DFT results

## RuPSe (P21/c), at 12 GPa
r2SCAN results
distance from Se to its farthest first-shell neighbor: 2.398 angstrom
volume change: -6.134 %